First-principles data

Ag2SrTe2 [#164], valence-band holes by r²SCAN+SOC => maximum S²σ/τ at 300 K 5.4 ×10¹⁰ W/(m K² s), maximum S²σ/τ at 600 K 16 ×10¹⁰ W/(m K² s), maximum S²σ/τ at 900 K 30 ×10¹⁰ W/(m K² s)
As4Ba3P2Sr3 [#189], valence-band holes by r²SCAN+SOC (remark: The undoped crystal's own electrons and holes change the coefficient by 10 μV/K or more up to 10¹⁸ per cm³ at 600 K and up to 10¹⁹ at 900 K, and the second set's often at heavier doping and lower temperature too. Those values, of which some even have their sign reversed, hang on the gap, and on giving electrons and holes the same relaxation time. r2SCAN usually makes a gap too narrow. HSE06 gives these bands a gap of 0.87 eV) => peak relaxation-time-normalized power factor at 300 K with S at least 100 μV K⁻¹ in absolute value 3.9 ×10¹⁰ W/(m K² s)
AlS3Y [#62], n-type carriers by r²SCAN+SOC => maximum S²σ/τ at 300 K 19 ×10¹⁰ W/(m K² s), maximum S²σ/τ at 600 K 45 ×10¹⁰ W/(m K² s), maximum S²σ/τ at 900 K 58 ×10¹⁰ W/(m K² s)
B4H20MgN4Na2 [#88], valence-band holes by r²SCAN+SOC (remark: The holes are so heavy that they may hop rather than move in bands, which the calculation assumes) => maximum S²σ/τ at 300 K 10 ×10¹⁰ W/(m K² s), maximum S²σ/τ at 600 K 13 ×10¹⁰ W/(m K² s), maximum S²σ/τ at 900 K 12 ×10¹⁰ W/(m K² s)